[r2SCAN] Ba3YInSb4 (P21/c), no spin: theoretical least direct gap = 1.15 eV